* thortveitite (Sc2Si2O7), +1.5% biaxial strain in the (100) plane: r²SCAN+D3(BJ)-ATM energy relative to the unstrained cell 4.238 meV/atom, mean in-plane stress, positive in tension 3.945 GPa
* scheelite-type CaMoO4 (space group I41/a), +2% biaxial strain in the (110) plane: r²SCAN energy relative to the unstrained cell 4.533 meV/atom, mean in-plane stress, positive in tension 2.738 GPa
* zinc-blende CdTe (space group F-43m), +1.5% shear strain between [110] and [001]: r²SCAN energy relative to the unstrained cell 0.490 meV/atom, shear stress 0.299 GPa
* Pb6S3SeTe2 (space group C2/m), +1.8% shear strain between [010] and [100]: PBEsol energy relative to the unstrained cell 1.563 meV/atom, shear stress 0.974 GPa
* MgZnPbSnS4 (space group P2/m), +1.2% uniaxial strain along [010]: CHGNet 0.3.0 (machine-learned potential) energy relative to the unstrained cell 0.307 meV/atom, uniaxial stress, positive in tension 0.360 GPa
* Mg3ZnO4 (space group P3m1), +1.5% biaxial strain in the (0001) plane: r²SCAN energy relative to the unstrained cell 3.870 meV/atom, mean in-plane stress, positive in tension 3.635 GPa
* SrCO3 (space group R3m), +2% uniaxial strain along [1-100], other dimensions held: MACE-MPA-0 (machine-learned potential) energy relative to the unstrained cell 2.111 meV/atom, uniaxial stress, positive in tension 2.407 GPa
* MgBeGe2P4 (space group I-4), -1.2% biaxial strain in the (001) plane: r²SCAN energy relative to the unstrained cell 2.294 meV/atom, mean in-plane stress, positive in tension -1.580 GPa
* SnSi7 (space group R3m), -2% biaxial strain in the (0001) plane: GFN1-xTB (tight binding) energy relative to the unstrained cell 9.255 meV/atom, mean in-plane stress, positive in tension -3.114 GPa
* MgCd7SSe7 (space group P3m1), -0.5% biaxial strain in the (0001) plane: r²SCAN+SOC energy relative to the unstrained cell 0.369 meV/atom, mean in-plane stress, positive in tension -0.423 GPa
* MgCd2Zn2S5 (space group Imm2), +1% biaxial strain in the (001) plane: BLYP energy relative to the unstrained cell 1.058 meV/atom, mean in-plane stress, positive in tension 0.607 GPa
* CuAlTe2 (space group I-42d), -3% biaxial strain in the (100) plane: r²SCAN energy relative to the unstrained cell 12.39 meV/atom, mean in-plane stress, positive in tension -2.484 GPa
* BeZnS2 (space group P-4m2), +3% uniaxial strain along [001]: PET-OMat-S (machine-learned potential) energy relative to the unstrained cell 4.074 meV/atom, uniaxial stress, positive in tension 2.619 GPa
* MgTlBiCl6 (space group P312), -1.2% biaxial strain in the (11-20) plane: PET-OMat-S (machine-learned potential) energy relative to the unstrained cell 0.621 meV/atom, mean in-plane stress, positive in tension -0.253 GPa
* CaCdAsH (space group P63mc), +1.5% uniaxial strain along [11-20], other dimensions held: MACE-MPA-0 (machine-learned potential) energy relative to the unstrained cell 1.221 meV/atom, uniaxial stress, positive in tension 1.250 GPa
* rhombohedral MoS2, +3% uniaxial strain along [0001], other dimensions held: r²SCAN+rVV10 energy relative to the unstrained cell 1.529 meV/atom, uniaxial stress, positive in tension 1.061 GPa
* MgPb3Sn2Se6 (space group P3m1), +3.6% shear strain between [11-20] and [1-100]: r²SCAN (remark: doubtful: the cell's symmetry or starting geometry may have kept it from a lower structure) energy relative to the unstrained cell 2.939 meV/atom, shear stress 0.955 GPa
* wurtz-kesterite Ag2ZnSiS4, +3% biaxial strain in the (010) plane: MACE-MPA-0 (machine-learned potential) energy relative to the unstrained cell 10.03 meV/atom, mean in-plane stress, positive in tension 2.437 GPa
* Ta7Pt (space group I4/mmm), -1% uniaxial strain along [100]: EAM (force field) energy relative to the unstrained cell 0.999 meV/atom, uniaxial stress, positive in tension -1.775 GPa
* Mg3V2O8 (space group Cmce), +0.5% biaxial strain in the (001) plane: r²SCAN energy relative to the unstrained cell 0.386 meV/atom, mean in-plane stress, positive in tension 1.123 GPa
* Li2PbGeS4 (space group I-42m), +2.4% uniaxial strain along [001]: r²SCAN energy relative to the unstrained cell 1.017 meV/atom, uniaxial stress, positive in tension 0.623 GPa
* AlB4N5 (space group I-4m2), -2.25% biaxial strain in the (001) plane, other dimensions held: PET-OMAD-S (machine-learned potential) energy relative to the unstrained cell 16.97 meV/atom, mean in-plane stress, positive in tension -18.96 GPa
* ZnCd2Se3 (space group P3m1), -3% uniaxial strain along [0001], other dimensions held: PBEsol+U energy relative to the unstrained cell 7.250 meV/atom, uniaxial stress, positive in tension -2.959 GPa
* Cs2K3NaH4F2 (space group C2), +1% biaxial strain in the (001) plane: r²SCAN+SOC energy relative to the unstrained cell 0.433 meV/atom, mean in-plane stress, positive in tension 0.294 GPa
* Mg2CuGaSe4 (space group I-42m), +2.4% uniaxial strain along [110]: PBEsol energy relative to the unstrained cell 2.546 meV/atom, uniaxial stress, positive in tension 1.414 GPa
* rhombohedral BaTiO3, +2.4% biaxial strain in the (0001) plane, other dimensions held: r²SCAN+rVV10 energy relative to the unstrained cell 14.96 meV/atom, mean in-plane stress, positive in tension 7.255 GPa
* GaAlP2 (space group R-3m), +3% biaxial strain in the (0001) plane: SOGGA energy relative to the unstrained cell 19.13 meV/atom, mean in-plane stress, positive in tension 4.855 GPa
* W2S3Te (space group P3m1), +2% uniaxial strain along [11-20]: rVV10 energy relative to the unstrained cell 4.475 meV/atom, uniaxial stress, positive in tension 3.442 GPa
* YInAl2N4 (space group I-4), +4.5% biaxial strain in the (001) plane, other dimensions held: LDA energy relative to the unstrained cell 54.10 meV/atom, mean in-plane stress, positive in tension 13.62 GPa
* FrCs3Br4 (space group Cmmm), -1.5% biaxial strain in the (010) plane: PBEsol energy relative to the unstrained cell 2.327 meV/atom, mean in-plane stress, positive in tension -0.551 GPa
* AgZnPO4 (space group I-4), +1.6% biaxial strain in the (001) plane, other dimensions held: r²SCAN+D3(BJ) energy relative to the unstrained cell 3.921 meV/atom, mean in-plane stress, positive in tension 2.714 GPa
* tetra-auricupride (AuCu), -2.4% uniaxial strain along [001]: N12 (remark: doubtful: the k-mesh, or the interpolation on it, may be too coarse) energy relative to the unstrained cell 1.322 meV/atom, uniaxial stress, positive in tension -0.227 GPa